Computed values

tetragonal MnGaSn (I4mm, No. 107) was studied in LAK, where its magnetic moment equals 0.0 Bohr magnetons per atom.
NbCoSi (F-43m) (on the lattice of VCoSi) was studied in MS2, where its magnetic moment equals 0.0 Bohr magnetons per atom.